Simulation summary

At the hybrid DFT (HSE06) level, tetragonal Hg$_{2}$SnGeP$_{4}$ in I-4 shows a theoretical energy band gap of 0.59 eV. At the r2SCAN+SOC level, trigonal Ga$_{4}$N$_{3}$As in P3m1 (uniaxial strain ε = +3% along [1-100]) shows a theoretical energy band gap of 0.00 eV. At the hybrid DFT (HSE06) level, tetragonal LaCoGa$_{3}$ in I4mm shows a theoretical energy band gap of 0.00 eV. At the evGW0@PBEsol level, monoclinic Sr$_{4}$HfPbO$_{8}$ in P2/m (under +4.5% shear between [001] and [010]) shows a theoretical energy band gap of 3.31 eV. According to vdW-DF2, InSe in C2/m (-3% uniaxial strain along [001]) (remark: doubtful: the k-points may have missed a band edge, or a crossing of bands) has a theoretical energy band gap of 0.62 eV. As measured, unstrained InSe (γ (InSe-I)) has a band gap of 1.27 eV (298 K). According to r2SCAN50, orthorhombic Mg$_{5}$ZnO$_{6}$ in Amm2 has a theoretical energy band gap of 7.23 eV. At the hybrid DFT (HSE06) level, rutile VO2 in P42/mnm (+1.5% biaxial strain in the (110) plane, other dimensions held) (remark: doubtful) shows a theoretical energy band gap of 0.23 eV. When unstrained VO2 (phase not stated) is measured, the band gap is 0.61 eV (semiconducting phase, from analysis of transport data, electrical measurements). According to DFT-LDA, monoclinic Cs$_{3}$KAu$_{2}$AsP in Pm has a theoretical energy band gap of 0.73 eV. At the hybrid DFT (HSE06) level, tetragonal SrHg$_{3}$Ga in I4mm shows a theoretical energy band gap of 0.00 eV. According to DFT (PBEsol), CaFe2Si2 in I4/mmm (+2% uniaxial strain along [100]) has a theoretical energy band gap of 0.00 eV. At the hybrid DFT (HSE06) level, Ga2GeTe4 in C2/m (on the lattice of Sc2GeTe4) shows a theoretical energy band gap of 0.00 eV. At the hybrid DFT (HSE06) level, orthorhombic Ir$_{3}$Zn in Pmmm shows a theoretical energy band gap of 0.00 eV.